Relaxed structures from a DFT study of SiMe3Cl adsorbed on bare rutile GeO2(110)

They can include metastable forms and reference structures, such as a clean host or a free molecule. Learned potentials proposed many of the starting structures, and made any amorphous part.

A slab (C3ClGe48H9O96Si), relaxed in r2SCAN+rVV10 with the first 72 atoms held:
158
Lattice="10.6193 0 0 3.3333 10.0826 0 0 0 33" pbc="T T F"
O 6.471 0.84 5
O 8.796 2.521 5
O 11.121 4.201 5
O 2.828 5.881 5
O 5.153 7.562 5
O 7.479 9.242 5
Ge 5.308 0 6.067
Ge 7.633 1.681 6.067
Ge 9.959 3.361 6.067
Ge 12.284 5.041 6.067
Ge 3.99 6.722 6.067
Ge 6.316 8.402 6.067
O 8.778 0.096 6.162
O 4.163 1.584 6.163
O 11.103 1.776 6.162
O 6.489 3.264 6.163
O 2.809 3.457 6.162
O 8.814 4.944 6.163
O 5.135 5.137 6.162
O 11.139 6.625 6.163
O 7.46 6.818 6.162
O 2.846 8.305 6.163
O 9.786 8.498 6.162
O 5.171 9.986 6.163
Ge 10.618 0 6.459
Ge 2.324 1.68 6.459
Ge 4.649 3.361 6.459
Ge 6.975 5.041 6.459
Ge 9.3 6.722 6.459
Ge 11.626 8.402 6.459
O 6.47 0.84 7.44
O 8.796 2.52 7.44
O 11.121 4.2 7.44
O 2.827 5.881 7.44
O 5.153 7.561 7.44
O 7.478 9.242 7.44
O 10.617 0 8.256
O 2.323 1.68 8.256
O 4.649 3.361 8.256
O 6.974 5.041 8.256
O 9.299 6.722 8.256
O 11.625 8.402 8.256
Ge 6.47 0.84 9.282
Ge 8.795 2.52 9.282
Ge 11.121 4.2 9.282
Ge 2.827 5.881 9.282
Ge 5.152 7.561 9.282
Ge 7.478 9.242 9.282
O 8.347 0.692 9.391
O 4.593 0.988 9.39
O 10.672 2.372 9.391
O 6.918 2.668 9.39
O 2.378 4.053 9.391
O 9.244 4.349 9.39
O 4.704 5.733 9.391
O 11.569 6.029 9.39
O 7.029 7.413 9.391
O 3.276 7.71 9.39
O 9.355 9.094 9.391
O 5.601 9.39 9.39
Ge 1.161 0.84 9.512
Ge 3.486 2.52 9.512
Ge 5.811 4.201 9.512
Ge 8.137 5.881 9.512
Ge 10.462 7.562 9.512
Ge 12.788 9.242 9.512
O 10.617 -0.001 10.677
O 2.323 1.68 10.677
O 4.649 3.36 10.677
O 6.974 5.041 10.677
O 9.3 6.721 10.677
O 11.625 8.402 10.677
O 6.479 0.846 11.249
O 2.826 5.88 11.244
O 5.153 7.562 11.248
O 7.478 9.242 11.245
O 8.796 2.521 11.264
O 11.112 4.194 11.253
Ge 5.311 0.002 12.399
Ge 7.642 1.687 12.439
Ge 9.95 3.355 12.442
Ge 12.279 5.037 12.403
Ge 3.989 6.721 12.408
Ge 6.316 8.402 12.41
O 8.742 0.145 12.542
O 4.199 1.532 12.53
O 11.069 1.824 12.542
O 6.524 3.215 12.54
O 2.772 3.507 12.533
O 8.848 4.897 12.542
O 5.096 5.189 12.532
O 11.175 6.574 12.533
O 7.422 6.871 12.533
O 2.883 8.253 12.532
O 9.748 8.549 12.531
O 5.209 9.933 12.532
Ge 10.617 -0.001 12.641
Ge 2.324 1.679 12.637
Ge 4.648 3.36 12.639
Ge 6.974 5.041 12.643
Ge 9.299 6.722 12.64
Ge 11.625 8.401 12.641
O 6.458 0.832 13.658
O 8.796 2.521 13.713
O 11.128 4.207 13.667
O 2.829 5.884 13.66
O 5.153 7.562 13.668
O 7.478 9.242 13.664
O 2.333 1.672 14.482
O 4.643 3.362 14.482
O 6.967 5.051 14.484
O 9.297 6.732 14.485
O 11.627 8.391 14.484
O 3.34 10.072 14.484
Ge 6.465 0.834 15.445
Ge 11.125 4.207 15.46
Ge 2.832 5.885 15.45
Ge 5.154 7.562 15.459
Ge 7.476 9.24 15.455
Ge 8.795 2.519 15.567
O 8.294 0.719 15.709
O 10.656 2.43 15.737
O 6.928 2.607 15.716
O 2.352 4.108 15.735
O 9.293 4.315 15.731
Ge 1.159 0.845 15.833
O 4.626 0.931 15.761
Ge 3.489 2.521 15.845
Ge 5.813 4.194 15.85
O 4.668 5.787 15.762
Ge 8.141 5.877 15.844
O 11.616 5.983 15.751
O 6.992 7.466 15.766
Ge 10.465 7.562 15.85
O 3.316 7.66 15.765
O 9.313 9.142 15.761
O 5.639 9.338 15.766
Ge 12.781 9.246 15.85
O 10.614 0.013 16.919
O 2.318 1.687 16.923
O 4.644 3.363 16.926
O 6.979 5.036 16.919
O 9.305 6.714 16.927
O 11.626 8.399 16.928
H 1.201 3.618 17.92
H 10.599 4.967 18.105
Cl 8.546 2.417 18.201
C 11.19 4.193 18.605
H 0.752 0.959 19.161
H 11.872 4.705 19.291
Si 10.106 3.018 19.54
C 10.974 1.468 20.04
H 8.625 4.722 20.514
H 10.3 0.784 20.558
H 1.187 1.706 20.708
C 9.167 3.857 20.9
H 8.449 3.181 21.367
H 9.86 4.203 21.672

A slab (C3ClGe48H9O96Si), relaxed in r2SCAN+rVV10 with the first 72 atoms held:
158
Lattice="10.6193 0 0 3.3333 10.0826 0 0 0 33" pbc="T T F"
O 6.471 0.84 5
O 8.796 2.521 5
O 11.121 4.201 5
O 2.828 5.881 5
O 5.153 7.562 5
O 7.479 9.242 5
Ge 5.308 0 6.067
Ge 7.633 1.681 6.067
Ge 9.959 3.361 6.067
Ge 12.284 5.041 6.067
Ge 3.99 6.722 6.067
Ge 6.316 8.402 6.067
O 8.778 0.096 6.162
O 4.163 1.584 6.163
O 11.103 1.776 6.162
O 6.489 3.264 6.163
O 2.809 3.457 6.162
O 8.814 4.944 6.163
O 5.135 5.137 6.162
O 11.139 6.625 6.163
O 7.46 6.818 6.162
O 2.846 8.305 6.163
O 9.786 8.498 6.162
O 5.171 9.986 6.163
Ge 10.618 0 6.459
Ge 2.324 1.68 6.459
Ge 4.649 3.361 6.459
Ge 6.975 5.041 6.459
Ge 9.3 6.722 6.459
Ge 11.626 8.402 6.459
O 6.47 0.84 7.44
O 8.796 2.52 7.44
O 11.121 4.2 7.44
O 2.827 5.881 7.44
O 5.153 7.561 7.44
O 7.478 9.242 7.44
O 10.617 0 8.256
O 2.323 1.68 8.256
O 4.649 3.361 8.256
O 6.974 5.041 8.256
O 9.299 6.722 8.256
O 11.625 8.402 8.256
Ge 6.47 0.84 9.282
Ge 8.795 2.52 9.282
Ge 11.121 4.2 9.282
Ge 2.827 5.881 9.282
Ge 5.152 7.561 9.282
Ge 7.478 9.242 9.282
O 8.347 0.692 9.391
O 4.593 0.988 9.39
O 10.672 2.372 9.391
O 6.918 2.668 9.39
O 2.378 4.053 9.391
O 9.244 4.349 9.39
O 4.704 5.733 9.391
O 11.569 6.029 9.39
O 7.029 7.413 9.391
O 3.276 7.71 9.39
O 9.355 9.094 9.391
O 5.601 9.39 9.39
Ge 1.161 0.84 9.512
Ge 3.486 2.52 9.512
Ge 5.811 4.201 9.512
Ge 8.137 5.881 9.512
Ge 10.462 7.562 9.512
Ge 12.788 9.242 9.512
O 10.617 -0.001 10.677
O 2.323 1.68 10.677
O 4.649 3.36 10.677
O 6.974 5.041 10.677
O 9.3 6.721 10.677
O 11.625 8.402 10.677
O 11.112 4.194 11.249
O 2.827 5.881 11.245
O 5.152 7.561 11.248
O 7.479 9.243 11.244
O 6.478 0.846 11.253
O 8.794 2.519 11.264
Ge 5.312 0.003 12.404
Ge 7.64 1.686 12.442
Ge 9.949 3.354 12.438
Ge 12.28 5.038 12.399
Ge 3.989 6.721 12.41
Ge 6.316 8.402 12.407
O 8.742 0.144 12.542
O 4.2 1.533 12.533
O 11.068 1.825 12.542
O 6.522 3.216 12.542
O 2.773 3.508 12.531
O 8.848 4.896 12.54
O 5.096 5.19 12.533
O 11.176 6.575 12.53
O 7.422 6.87 12.532
O 2.883 8.252 12.532
O 9.749 8.549 12.533
O 5.208 9.934 12.532
Ge 10.617 0 12.642
Ge 2.324 1.68 12.641
Ge 4.648 3.361 12.64
Ge 6.974 5.041 12.643
Ge 9.299 6.722 12.639
Ge 11.625 8.401 12.637
O 6.462 0.835 13.667
O 8.795 2.52 13.713
O 11.132 4.21 13.657
O 2.826 5.881 13.664
O 5.152 7.561 13.668
O 7.474 9.242 13.66
O 2.332 1.675 14.484
O 4.639 3.366 14.485
O 6.966 5.052 14.484
O 9.299 6.728 14.482
O 11.629 8.39 14.483
O 3.338 10.071 14.484
Ge 11.128 4.204 15.445
Ge 6.463 0.838 15.461
Ge 2.829 5.882 15.455
Ge 5.152 7.561 15.459
Ge 7.473 9.239 15.45
Ge 8.797 2.521 15.567
O 8.297 0.726 15.736
O 10.663 2.431 15.71
O 6.935 2.611 15.731
O 9.299 4.321 15.715
O 9.31 9.137 15.735
O 4.622 0.929 15.75
Ge 3.484 2.518 15.85
O 2.345 4.108 15.761
Ge 5.814 4.196 15.843
O 4.665 5.785 15.766
Ge 8.142 5.878 15.85
O 11.612 5.98 15.761
O 6.99 7.465 15.762
Ge 10.46 7.559 15.844
O 3.312 7.657 15.766
Ge 12.783 9.245 15.834
O 5.635 9.337 15.765
Ge 1.158 0.848 15.851
O 10.605 0.007 16.919
O 2.325 1.678 16.928
O 4.653 3.353 16.927
O 6.976 5.035 16.919
O 9.299 6.727 16.926
O 11.619 8.41 16.923
H 6.81 0.003 17.915
H 5.901 1.582 18.087
Cl 8.972 2.728 18.201
C 6.45 0.782 18.594
H 12.781 9.683 19.192
H 5.745 0.293 19.274
Si 7.892 1.454 19.54
C 9.087 0.149 20.064
H 6.729 3.407 20.472
H 9.947 0.579 20.579
H 11.93 9.525 20.739
C 7.373 2.625 20.879
H 8.233 3.099 21.353
H 6.814 2.087 21.649

A slab (C3ClGe48H9O96Si), relaxed in r2SCAN+rVV10 with the first 72 atoms held:
158
Lattice="10.6193 0 0 3.3333 10.0826 0 0 0 33" pbc="T T F"
O 6.471 0.84 5
O 8.796 2.521 5
O 11.121 4.201 5
O 2.828 5.881 5
O 5.153 7.562 5
O 7.479 9.242 5
Ge 5.308 0 6.067
Ge 7.633 1.681 6.067
Ge 9.959 3.361 6.067
Ge 12.284 5.041 6.067
Ge 3.99 6.722 6.067
Ge 6.316 8.402 6.067
O 8.778 0.096 6.162
O 4.163 1.584 6.163
O 11.103 1.776 6.162
O 6.489 3.264 6.163
O 2.809 3.457 6.162
O 8.814 4.944 6.163
O 5.135 5.137 6.162
O 11.139 6.625 6.163
O 7.46 6.818 6.162
O 2.846 8.305 6.163
O 9.786 8.498 6.162
O 5.171 9.986 6.163
Ge 10.618 0 6.459
Ge 2.324 1.68 6.459
Ge 4.649 3.361 6.459
Ge 6.975 5.041 6.459
Ge 9.3 6.722 6.459
Ge 11.626 8.402 6.459
O 6.47 0.84 7.44
O 8.796 2.52 7.44
O 11.121 4.2 7.44
O 2.827 5.881 7.44
O 5.153 7.561 7.44
O 7.478 9.242 7.44
O 10.617 0 8.256
O 2.323 1.68 8.256
O 4.649 3.361 8.256
O 6.974 5.041 8.256
O 9.299 6.722 8.256
O 11.625 8.402 8.256
Ge 6.47 0.84 9.282
Ge 8.795 2.52 9.282
Ge 11.121 4.2 9.282
Ge 2.827 5.881 9.282
Ge 5.152 7.561 9.282
Ge 7.478 9.242 9.282
O 8.347 0.692 9.391
O 4.593 0.988 9.39
O 10.672 2.372 9.391
O 6.918 2.668 9.39
O 2.378 4.053 9.391
O 9.244 4.349 9.39
O 4.704 5.733 9.391
O 11.569 6.029 9.39
O 7.029 7.413 9.391
O 3.276 7.71 9.39
O 9.355 9.094 9.391
O 5.601 9.39 9.39
Ge 1.161 0.84 9.512
Ge 3.486 2.52 9.512
Ge 5.811 4.201 9.512
Ge 8.137 5.881 9.512
Ge 10.462 7.562 9.512
Ge 12.788 9.242 9.512
O 10.617 -0.001 10.677
O 2.323 1.68 10.677
O 4.649 3.36 10.677
O 6.974 5.041 10.677
O 9.3 6.721 10.677
O 11.625 8.402 10.677
O 6.47 0.84 11.245
O 8.804 2.527 11.249
O 5.151 7.561 11.245
O 7.478 9.242 11.248
O 11.122 4.201 11.264
O 2.819 5.875 11.253
Ge 5.308 0 12.41
Ge 7.636 1.683 12.399
Ge 9.967 3.367 12.439
Ge 12.275 5.036 12.443
Ge 3.985 6.718 12.404
Ge 6.314 8.401 12.407
O 8.741 0.147 12.532
O 4.201 1.531 12.532
O 11.068 1.825 12.542
O 6.524 3.213 12.53
O 2.775 3.505 12.542
O 8.849 4.896 12.54
O 5.097 5.188 12.533
O 11.174 6.577 12.542
O 7.422 6.87 12.532
O 2.881 8.254 12.533
O 9.748 8.552 12.533
O 5.208 9.934 12.532
Ge 2.323 1.68 12.642
Ge 4.649 3.36 12.637
Ge 6.974 5.041 12.639
Ge 9.299 6.721 12.643
Ge 11.625 8.403 12.64
Ge 13.95 10.081 12.641
O 6.47 0.84 13.664
O 8.784 2.513 13.658
O 11.122 4.201 13.713
O 2.834 5.887 13.667
O 5.154 7.565 13.66
O 7.478 9.243 13.668
O 2.332 1.67 14.484
O 4.658 3.353 14.482
O 6.968 5.043 14.482
O 9.292 6.732 14.484
O 11.622 8.412 14.485
O 3.333 10.072 14.484
Ge 8.79 2.515 15.445
Ge 6.468 0.838 15.455
Ge 2.832 5.887 15.461
Ge 5.157 7.565 15.45
Ge 7.479 9.242 15.459
Ge 11.12 4.2 15.568
O 10.619 2.4 15.71
O 2.362 4.111 15.737
O 9.254 4.287 15.716
O 4.677 5.789 15.735
O 11.619 5.996 15.731
O 8.305 0.741 15.761
O 4.631 0.937 15.766
Ge 3.485 2.526 15.833
O 6.952 2.612 15.761
Ge 5.815 4.202 15.844
Ge 8.138 5.875 15.85
O 6.993 7.467 15.762
Ge 10.466 7.557 15.843
O 3.322 7.664 15.751
O 9.318 9.147 15.766
Ge 12.79 9.243 15.85
O 5.641 9.341 15.765
Ge 1.154 0.844 15.851
O 2.32 1.694 16.919
O 4.643 3.368 16.923
O 6.969 5.043 16.926
O 9.304 6.717 16.919
O 11.63 8.395 16.927
O 3.332 10.08 16.928
H 3.524 5.304 17.916
H 2.301 6.653 18.096
Cl 10.872 4.098 18.201
C 2.893 5.881 18.599
H 3.089 2.657 19.162
H 3.574 6.397 19.282
Si 1.811 4.708 19.537
C 2.682 3.161 20.04
H 10.945 6.41 20.506
H 2.008 2.472 20.551
H 3.509 3.402 20.715
C 11.49 5.549 20.895
H 10.776 4.872 21.366
H 12.183 5.9 21.665

A slab (C3ClGe48H9O96Si), relaxed in r2SCAN+rVV10 with the first 72 atoms held:
158
Lattice="10.6193 0 0 3.3333 10.0826 0 0 0 33" pbc="T T F"
O 6.471 0.84 5
O 8.796 2.521 5
O 11.121 4.201 5
O 2.828 5.881 5
O 5.153 7.562 5
O 7.479 9.242 5
Ge 5.308 0 6.067
Ge 7.633 1.681 6.067
Ge 9.959 3.361 6.067
Ge 12.284 5.041 6.067
Ge 3.99 6.722 6.067
Ge 6.316 8.402 6.067
O 8.778 0.096 6.162
O 4.163 1.584 6.163
O 11.103 1.776 6.162
O 6.489 3.264 6.163
O 2.809 3.457 6.162
O 8.814 4.944 6.163
O 5.135 5.137 6.162
O 11.139 6.625 6.163
O 7.46 6.818 6.162
O 2.846 8.305 6.163
O 9.786 8.498 6.162
O 5.171 9.986 6.163
Ge 10.618 0 6.459
Ge 2.324 1.68 6.459
Ge 4.649 3.361 6.459
Ge 6.975 5.041 6.459
Ge 9.3 6.722 6.459
Ge 11.626 8.402 6.459
O 6.47 0.84 7.44
O 8.796 2.52 7.44
O 11.121 4.2 7.44
O 2.827 5.881 7.44
O 5.153 7.561 7.44
O 7.478 9.242 7.44
O 10.617 0 8.256
O 2.323 1.68 8.256
O 4.649 3.361 8.256
O 6.974 5.041 8.256
O 9.299 6.722 8.256
O 11.625 8.402 8.256
Ge 6.47 0.84 9.282
Ge 8.795 2.52 9.282
Ge 11.121 4.2 9.282
Ge 2.827 5.881 9.282
Ge 5.152 7.561 9.282
Ge 7.478 9.242 9.282
O 8.347 0.692 9.391
O 4.593 0.988 9.39
O 10.672 2.372 9.391
O 6.918 2.668 9.39
O 2.378 4.053 9.391
O 9.244 4.349 9.39
O 4.704 5.733 9.391
O 11.569 6.029 9.39
O 7.029 7.413 9.391
O 3.276 7.71 9.39
O 9.355 9.094 9.391
O 5.601 9.39 9.39
Ge 1.161 0.84 9.512
Ge 3.486 2.52 9.512
Ge 5.811 4.201 9.512
Ge 8.137 5.881 9.512
Ge 10.462 7.562 9.512
Ge 12.788 9.242 9.512
O 10.617 -0.001 10.677
O 2.323 1.68 10.677
O 4.649 3.36 10.677
O 6.974 5.041 10.677
O 9.3 6.721 10.677
O 11.625 8.402 10.677
O 6.463 0.848 11.242
O 5.147 7.57 11.243
O 7.474 9.247 11.248
O 8.819 2.534 11.255
O 11.121 4.201 11.273
O 2.807 5.863 11.255
Ge 7.644 1.69 12.388
Ge 3.977 6.714 12.388
Ge 6.316 8.399 12.411
Ge 8.643 10.081 12.411
O 8.739 0.147 12.517
O 6.526 3.216 12.525
Ge 9.982 3.386 12.482
O 8.841 4.904 12.55
Ge 12.252 5.027 12.482
O 5.098 5.19 12.517
O 11.169 6.586 12.55
O 7.418 6.874 12.526
O 2.879 8.255 12.526
O 9.745 8.556 12.526
O 4.192 1.528 12.551
Ge 2.32 1.684 12.636
O 11.079 1.82 12.557
Ge 4.652 3.364 12.614
O 2.775 3.493 12.557
Ge 6.972 5.045 12.637
Ge 9.298 6.723 12.648
Ge 11.622 8.405 12.637
O 5.214 9.941 12.551
Ge 13.946 10.08 12.614
O 6.471 0.843 13.658
O 8.783 2.501 13.655
O 2.85 5.887 13.655
O 5.15 7.562 13.658
O 7.48 9.239 13.67
O 11.122 4.2 13.753
O 2.326 1.677 14.544
O 4.673 3.367 14.454
O 6.95 5.063 14.482
O 9.275 6.755 14.486
O 11.612 8.432 14.482
O 13.937 10.061 14.455
Ge 6.465 0.847 15.447
Ge 8.793 2.515 15.441
Ge 2.833 5.882 15.441
Ge 5.148 7.568 15.448
Ge 7.477 9.243 15.462
O 4.607 0.958 15.736
O 10.621 2.372 15.7
O 6.948 2.616 15.749
O 2.395 4.102 15.7
O 9.227 4.276 15.675
O 11.644 6.023 15.675
O 3.317 7.665 15.749
O 5.626 9.368 15.738
O 8.302 0.743 15.761
Ge 1.096 0.822 15.754
Ge 3.523 2.577 15.753
Ge 5.832 4.22 15.846
Ge 11.111 4.214 15.8
O 4.67 5.793 15.761
Ge 8.147 5.867 15.849
O 6.975 7.483 15.782
Ge 10.473 7.548 15.849
O 9.306 9.168 15.782
Ge 12.763 9.229 15.846
O 4.662 3.35 16.894
O 6.973 5.054 16.931
O 9.306 6.713 16.912
O 11.613 8.408 16.932
O 3.337 10.067 16.895
O 2.327 1.676 16.977
Cl 11.099 4.23 17.997
H 6.581 8.988 18.233
H 8.022 10.042 18.237
Si 2.606 1.296 18.655
C 7.042 9.869 18.689
H 4.504 2.803 19.215
H 3.923 10.035 19.214
H 10.864 1.679 19.29
H 2.967 3.662 19.291
C 0.999 0.92 19.494
C 3.457 2.71 19.495
H 7.238 9.597 19.73
H 1.194 0.923 20.571
H 3.394 2.525 20.572
